Simulation summary

compound  symmetry  case  method  remark  result
PtNiGe2  No. 14  -  PBEsol  -  density of states within about 0.4 eV of the Fermi level 0.298 states/eV per atom
Ag5SnPbO6  No. 149  -2.25% [11-20] uniaxial strain, lateral dimensions fixed  RPBE  -  density of states within about 0.4 eV of the Fermi level 0.125 states/eV per atom
TaNb5N6  No. 12  -  optB88-vdW  -  density of states within about 0.4 eV of the Fermi level 0.380 states/eV per atom
WRu3O8  No. 10  -  PBEsol  doubtful: the average over energy may be far from the value at the Fermi level itself, and can even change the other way  density of states within about 0.4 eV of the Fermi level 0.641 states/eV per atom
Mg2Cu  No. 70  -  r²SCAN  -  density of states within about 0.4 eV of the Fermi level 0.310 states/eV per atom
CdPbAs2  No. 39  -  LDA  -  density of states within about 0.4 eV of the Fermi level 0.189 states/eV per atom
NbZrCrN3  No. 107  biaxially strained by -1% in the (001) plane  PBE  -  density of states within about 0.4 eV of the Fermi level 0.404 states/eV per atom; energy relative to the unstrained cell 3.658 meV/atom; mean in-plane stress, positive in tension -5.509 GPa
Mo9PtTiCu  No. 99  lattice parameters set to Mo9PtNiCu values  PW91  -  density of states within about 0.4 eV of the Fermi level 0.873 states/eV per atom
Co2NiSi6  No. 63  -  r²SCAN  -  density of states within about 0.4 eV of the Fermi level 0.243 states/eV per atom
NbSeS  No. 164  -  rev-vdW-DF2  -  density of states within about 0.4 eV of the Fermi level 0.727 states/eV per atom
CoPtNi6Si4  No. 6  -0.8% uniaxial deformation along [010]  PBE  -  density of states within about 0.4 eV of the Fermi level 0.429 states/eV per atom; energy relative to the unstrained cell 0.380 meV/atom; uniaxial stress, positive in tension -1.389 GPa
Sn2Si4C3Ge3  No. 156  at a pressure of 2 GPa  vdW-DF-cx  -  density of states within about 0.4 eV of the Fermi level 0.265 states/eV per atom
RuCo2NiSi8  No. 8  -  r²SCAN  -  density of states within about 0.4 eV of the Fermi level 0.339 states/eV per atom
Sr2HfRuO6  No. 87  -  PBEsol  -  density of states within about 0.4 eV of the Fermi level 0.301 states/eV per atom; spin polarisation near the Fermi level -67.28 %; largest spin moment on one atom 1.079 μB
CuGe2Zn3O6  No. 99  at a pressure of 3 GPa  rev-vdW-DF2  doubtful  density of states within about 0.4 eV of the Fermi level 0.154 states/eV per atom
Fe3Co2Ni7  No. 115  biaxially strained by +2.4% in the (001) plane  PW91  -  density of states within about 0.4 eV of the Fermi level 0.740 states/eV per atom; spin polarisation near the Fermi level -54.52 %; largest spin moment on one atom 2.883 μB
Mo3ReS4Se4  No. 6  biaxially strained by +1.2% in the (001) plane  r2SCAN+D3(BJ)  -  density of states within about 0.4 eV of the Fermi level 0.249 states/eV per atom; energy relative to the unstrained cell 3.092 meV/atom; mean in-plane stress, positive in tension 2.148 GPa
MnFeNi6  No. 123  at a pressure of 5 GPa  PBEsol  -  density of states within about 0.4 eV of the Fermi level 0.901 states/eV per atom; spin polarisation near the Fermi level -17.13 %; largest spin moment on one atom 3.113 μB
Ru2CoNiSi8  No. 160  at a pressure of 4 GPa  PBE  -  density of states within about 0.4 eV of the Fermi level 0.348 states/eV per atom
Mo5B2Si  No. 140  at a pressure of 10 GPa  LDA  -  density of states within about 0.4 eV of the Fermi level 0.607 states/eV per atom
HfTi6C7  No. 166  -  PBEsol  -  density of states within about 0.4 eV of the Fermi level 0.167 states/eV per atom
HfZr3N4  No. 12  +2.4% [100] uniaxial strain, lateral dimensions fixed  r²SCAN  -  density of states within about 0.4 eV of the Fermi level 0.316 states/eV per atom
Hf3Si3As8  No. 44  -  PBE  -  density of states within about 0.4 eV of the Fermi level 0.395 states/eV per atom
ZrWMo4N6  No. 156  +2.4% uniaxial deformation along [1-100]  PBEsol  -  density of states within about 0.4 eV of the Fermi level 0.422 states/eV per atom; energy relative to the unstrained cell 8.132 meV/atom; uniaxial stress, positive in tension 10.86 GPa